DFT results

formula, space group, method, remark, result
Hf2AlSi2, "Immm, no. 71", PET-OMat-S (machine-learned potential), -, polycrystalline shear modulus in the Voigt-Reuss-Hill approximation 69.87 GPa; Hill-averaged Young's modulus 179.4 GPa; ν_VRH 0.284; longitudinal sound velocity v_l (polycrystalline) 5.169 km s⁻¹; polycrystalline transverse sound velocity 2.839 km s⁻¹; Debye temperature from elastic wave velocities 367.4 K
Ir4SbAs3Te4, "P1, no. 1", MACE-MPA-0 (machine-learned potential), -, polycrystalline shear modulus in the Voigt-Reuss-Hill approximation 76.53 GPa; Hill-averaged Young's modulus 191.7 GPa; ω_max(Γ) of the simulation cell 216.1 cm⁻¹; alloy formation enthalpy from the Pca21 parent compounds IrAsTe and IrSbTe 17.18 meV per atom; ν_VRH 0.252; longitudinal sound velocity v_l (polycrystalline) 4.641 km s⁻¹
ordered Sn0.5Si0.5C3, "I-4, no. 82", PET-OMat-S (machine-learned potential), -, polycrystalline shear modulus in the Voigt-Reuss-Hill approximation 184.5 GPa; Hill-averaged Young's modulus 442.0 GPa; C11 480.8 GPa; C12 122.5 GPa; C13 166.8 GPa; C33 335.4 GPa
Ni5CuAu3, "Imm2, no. 44", EAM (force field), -, polycrystalline shear modulus in the Voigt-Reuss-Hill approximation 34.80 GPa; Hill-averaged Young's modulus 95.45 GPa; ω_max(Γ) of the simulation cell 225.4 cm⁻¹; alloy formation enthalpy from the I4/mmm parent compounds Ni5Cu4 and Ni5Au4 -13.42 meV per atom; ν_VRH 0.371; longitudinal sound velocity v_l (polycrystalline) 3.569 km s⁻¹
LaLuO2Te, I4mm, GGA-PBEsol, -, polycrystalline shear modulus in the Voigt-Reuss-Hill approximation 31.06 GPa; Hill-averaged Young's modulus 82.66 GPa; C11 174.7 GPa; C12 45.54 GPa; C13 44.32 GPa; C33 124.0 GPa
ordered HfAl0.5Ga2.5, "Cmmm, no. 65", MACE-MPA-0 (machine-learned potential), -, polycrystalline shear modulus in the Voigt-Reuss-Hill approximation 75.81 GPa; Hill-averaged Young's modulus 183.7 GPa; ω_max(Γ) of the simulation cell 328.0 cm⁻¹; alloy formation enthalpy from the I4/mmm parent compounds HfGa3 and HfAl3 13.82 meV per atom; ν_VRH 0.212; longitudinal sound velocity v_l (polycrystalline) 4.809 km s⁻¹
LaAl3S6, R3, HSE, -, polycrystalline shear modulus in the Voigt-Reuss-Hill approximation 31.05 GPa; Hill-averaged Young's modulus 82.43 GPa; ν_VRH 0.327; longitudinal sound velocity v_l (polycrystalline) 5.843 km s⁻¹; polycrystalline transverse sound velocity 2.961 km s⁻¹; Debye temperature from elastic wave velocities 368.2 K
Ga4Al2PBi3Sb2, "P1, no. 1", PET-OMat-S (machine-learned potential), -, polycrystalline shear modulus in the Voigt-Reuss-Hill approximation 25.03 GPa; Hill-averaged Young's modulus 62.87 GPa; ω_max(Γ) of the simulation cell 305.1 cm⁻¹; alloy formation enthalpy from the R3 parent compounds Ga4Al2PSb5 and Ga4Al2PBi5 -3.351 meV per atom; ν_VRH 0.256; longitudinal sound velocity v_l (polycrystalline) 3.664 km s⁻¹
ordered Sr0.5Ca1.5PtCuAl4, "Cm, no. 8", PET-OMat-S (machine-learned potential), -, polycrystalline shear modulus in the Voigt-Reuss-Hill approximation 36.88 GPa; Hill-averaged Young's modulus 91.47 GPa; ω_max(Γ) of the simulation cell 326.0 cm⁻¹; alloy formation enthalpy from the Amm2 parent compounds Sr2PtCuAl4 and Ca2PtCuAl4 5.025 meV per atom; ν_VRH 0.240; longitudinal sound velocity v_l (polycrystalline) 4.739 km s⁻¹
Zr5Ta3Co2Ni2, "Cm, no. 8", MACE-MPA-0 (machine-learned potential), -, polycrystalline shear modulus in the Voigt-Reuss-Hill approximation 43.40 GPa; Hill-averaged Young's modulus 118.9 GPa; ω_max(Γ) of the simulation cell 204.9 cm⁻¹; alloy formation enthalpy from the Cmme parent compounds Ta4CoNi and Zr4CoNi 37.61 meV per atom; ν_VRH 0.370; longitudinal sound velocity v_l (polycrystalline) 4.613 km s⁻¹
ordered Mo2As2.5P0.5, "Cm, no. 8", PET-OMat-S (machine-learned potential), -, polycrystalline shear modulus in the Voigt-Reuss-Hill approximation 77.31 GPa; Hill-averaged Young's modulus 191.7 GPa; ω_max(Γ) of the simulation cell 350.2 cm⁻¹; alloy formation enthalpy from the C2/m parent compounds Mo2P3 and Mo2As3 -3.438 meV per atom; ν_VRH 0.240; longitudinal sound velocity v_l (polycrystalline) 5.438 km s⁻¹
Na3FeSiCO7, "P2_1/m, no. 11", GGA-PBEsol, not the ground state, polycrystalline shear modulus in the Voigt-Reuss-Hill approximation 25.56 GPa; Hill-averaged Young's modulus 68.38 GPa; maximum site-projected spin moment 3.841 μ_B; ν_VRH 0.338; longitudinal sound velocity v_l (polycrystalline) 5.847 km s⁻¹; polycrystalline transverse sound velocity 2.896 km s⁻¹
MnFe5Ni6, "C2/m, no. 12", PET-OMat-S (machine-learned potential), -, polycrystalline shear modulus in the Voigt-Reuss-Hill approximation 78.93 GPa; Hill-averaged Young's modulus 201.9 GPa; ν_VRH 0.279; longitudinal sound velocity v_l (polycrystalline) 5.530 km s⁻¹; polycrystalline transverse sound velocity 3.062 km s⁻¹; Debye temperature from elastic wave velocities 452.8 K
TaMo7, R-3m, EAM (force field), -, polycrystalline shear modulus in the Voigt-Reuss-Hill approximation 116.8 GPa; Hill-averaged Young's modulus 304.6 GPa; C11 411.8 GPa; C12 180.3 GPa; C13 184.6 GPa; C33 407.4 GPa
FeCoNi2Pt4, "I4/mmm, no. 139", MACE-MPA-0 (machine-learned potential), -, polycrystalline shear modulus in the Voigt-Reuss-Hill approximation 91.95 GPa; Hill-averaged Young's modulus 242.7 GPa; ω_max(Γ) of the simulation cell 239.8 cm⁻¹; ν_VRH 0.320; longitudinal sound velocity v_l (polycrystalline) 4.747 km s⁻¹; polycrystalline transverse sound velocity 2.443 km s⁻¹
CoPdNi5, "R3m, no. 160", EAM (force field), -, polycrystalline shear modulus in the Voigt-Reuss-Hill approximation 67.47 GPa; Hill-averaged Young's modulus 178.6 GPa; C11 285.0 GPa; C12 124.9 GPa; C13 102.2 GPa; C33 293.0 GPa
ordered Sr0.25Ca0.75Mg, "P4/mmm, no. 123", MACE-MPA-0 (machine-learned potential), -, polycrystalline shear modulus in the Voigt-Reuss-Hill approximation 14.78 GPa; Hill-averaged Young's modulus 36.72 GPa; C11 49.05 GPa; C12 3.03 GPa; C13 18.87 GPa; C33 34.02 GPa
TiV3Ru8Ni4, I4/mmm, PET-OMat-S (machine-learned potential), -, polycrystalline shear modulus in the Voigt-Reuss-Hill approximation 117.1 GPa; Hill-averaged Young's modulus 302.1 GPa; ω_max(Γ) of the simulation cell 258.1 cm⁻¹; alloy formation enthalpy from the P4/mmm parent compounds VRu2Ni and TiRu2Ni -3.588 meV per atom; ν_VRH 0.290; longitudinal sound velocity v_l (polycrystalline) 6.308 km s⁻¹
HfIrGa5, "P4/mmm, no. 123", SevenNet-l3i5 (machine-learned potential), doubtful: it relaxed to a cell whose proportions differ from the given one's by over 8%, polycrystalline shear modulus in the Voigt-Reuss-Hill approximation 18.95 GPa; Hill-averaged Young's modulus 53.70 GPa; C11 154.5 GPa; C12 60.35 GPa; C13 100.2 GPa; C33 144.9 GPa
ordered Cd0.6Hg0.4S0.2Te0.8, "P1, no. 1", Stillinger-Weber (force field), -, polycrystalline shear modulus in the Voigt-Reuss-Hill approximation 19.38 GPa; Hill-averaged Young's modulus 50.90 GPa; ν_VRH 0.313; longitudinal sound velocity v_l (polycrystalline) 3.268 km s⁻¹; polycrystalline transverse sound velocity 1.704 km s⁻¹; Debye temperature from elastic wave velocities 179.0 K
Ba3Fe2ZnO9, "P-3m1, no. 164", SevenNet-0 (machine-learned potential), -, polycrystalline shear modulus in the Voigt-Reuss-Hill approximation 44.07 GPa; Hill-averaged Young's modulus 117.5 GPa; C11 190.7 GPa; C12 87.41 GPa; C13 75.37 GPa; C33 198.7 GPa
BeCd2O3, "Cmc2_1, no. 36", SevenNet-l3i5 (machine-learned potential), -, polycrystalline shear modulus in the Voigt-Reuss-Hill approximation 39.20 GPa; Hill-averaged Young's modulus 106.3 GPa; ν_VRH 0.356; longitudinal sound velocity v_l (polycrystalline) 5.302 km s⁻¹; polycrystalline transverse sound velocity 2.509 km s⁻¹; Debye temperature from elastic wave velocities 361.9 K
HgZn2S2Te, "Imm2, no. 44", PET-MAD-S 1.6 (machine-learned potential), -, polycrystalline shear modulus in the Voigt-Reuss-Hill approximation 23.44 GPa; Hill-averaged Young's modulus 61.96 GPa; ν_VRH 0.321; longitudinal sound velocity v_l (polycrystalline) 3.858 km s⁻¹; polycrystalline transverse sound velocity 1.979 km s⁻¹; Debye temperature from elastic wave velocities 228.2 K
BaCuCoF6, "C2, no. 5", PET-OMat-S (machine-learned potential), -, polycrystalline shear modulus in the Voigt-Reuss-Hill approximation 16.92 GPa; Hill-averaged Young's modulus 45.83 GPa; ν_VRH 0.354; longitudinal sound velocity v_l (polycrystalline) 4.195 km s⁻¹; polycrystalline transverse sound velocity 1.991 km s⁻¹; Debye temperature from elastic wave velocities 263.8 K
ordered Mg0.5Hg0.5S, "Pmn2_1, no. 31", PET-OMAD-S (machine-learned potential), -, polycrystalline shear modulus in the Voigt-Reuss-Hill approximation 16.02 GPa; Hill-averaged Young's modulus 43.92 GPa; ω_max(Γ) of the simulation cell 345.6 cm⁻¹; ν_VRH 0.371; longitudinal sound velocity v_l (polycrystalline) 3.933 km s⁻¹; polycrystalline transverse sound velocity 1.783 km s⁻¹
RbNa2As, "Pmmn, no. 59", GGA-PBEsol, -, polycrystalline shear modulus in the Voigt-Reuss-Hill approximation 9.05 GPa; Hill-averaged Young's modulus 22.78 GPa; ω_max(Γ) of the simulation cell 210.6 cm⁻¹; ν_VRH 0.258; longitudinal sound velocity v_l (polycrystalline) 3.179 km s⁻¹; polycrystalline transverse sound velocity 1.815 km s⁻¹
ordered Cd0.75Zn0.25Te0.75Se0.25, "Cm, no. 8", Stillinger-Weber (force field), -, polycrystalline shear modulus in the Voigt-Reuss-Hill approximation 22.29 GPa; Hill-averaged Young's modulus 57.93 GPa; ω_max(Γ) of the simulation cell 284.2 cm⁻¹; alloy formation enthalpy from the I-42m parent compounds Cd3ZnTe4 and Cd3ZnSe4 7.440 meV per atom; ν_VRH 0.300; longitudinal sound velocity v_l (polycrystalline) 3.660 km s⁻¹
Co8In, "I4/mmm, no. 139", MACE-MPA-0 (machine-learned potential), -, polycrystalline shear modulus in the Voigt-Reuss-Hill approximation 81.82 GPa; Hill-averaged Young's modulus 211.5 GPa; C11 286.0 GPa; C12 93.23 GPa; C13 131.5 GPa; C33 244.2 GPa
Sr3GeN3, R-3, MACE-MPA-0 (machine-learned potential), -, polycrystalline shear modulus in the Voigt-Reuss-Hill approximation 36.26 GPa; Hill-averaged Young's modulus 90.27 GPa; C11 115.2 GPa; C12 37.84 GPa; C13 31.31 GPa; C33 101.2 GPa
MgAlGaO4, "Imma, no. 74", SG4, -, polycrystalline shear modulus in the Voigt-Reuss-Hill approximation 87.74 GPa; Hill-averaged Young's modulus 227.1 GPa; alloy formation enthalpy from the Fd-3m parent compounds MgAl2O4 and MgGa2O4 7.209 meV per atom; ν_VRH 0.294; longitudinal sound velocity v_l (polycrystalline) 8.265 km s⁻¹; polycrystalline transverse sound velocity 4.461 km s⁻¹
Pt2CuIn4, "R-3m, no. 166", PET-OMAD-S (machine-learned potential), -, polycrystalline shear modulus in the Voigt-Reuss-Hill approximation 17.88 GPa; Hill-averaged Young's modulus 50.38 GPa; C11 102.7 GPa; C12 85.35 GPa; C13 78.51 GPa; C33 150.1 GPa
Rb2Li4Ac2BiSb3, "Cm, no. 8", SevenNet-l3i5 (machine-learned potential), -, polycrystalline shear modulus in the Voigt-Reuss-Hill approximation 6.32 GPa; Hill-averaged Young's modulus 16.62 GPa; ω_max(Γ) of the simulation cell 308.4 cm⁻¹; alloy formation enthalpy from the P-3m1 parent compounds RbLi2AcBi2 and RbLi2AcSb2 2.439 meV per atom; ν_VRH 0.316; longitudinal sound velocity v_l (polycrystalline) 2.153 km s⁻¹